Calculations on Y vacancy in Y3CuO6 (P-1) (site 2i at 0.39 0.47 0.73, in equilibrium with the phases into which the crystal would decompose) with r²SCAN with HSE06 band edges (remark: further charges may be stable) yield a formation energy with Fermi level in mid gap of 3.07 eV.